DFT results

formula	system	method	remark	²⁹Si isotropic hyperfine coupling constant [MHz]	silicon-29 dipolar hyperfine coupling constant (A∥ − A_iso)/2 [MHz]
Si	interstitial Os, charge 0, spin 1, about Td symmetry, nucleus: Si with 4 Si at 2.32 to 2.35 Å, 4.78 Å from the atom with the most spin, mean of 4 alike	DD-PBE0 on HSE06 geometries	the isotropic part lacks core polarization	4.87	0.27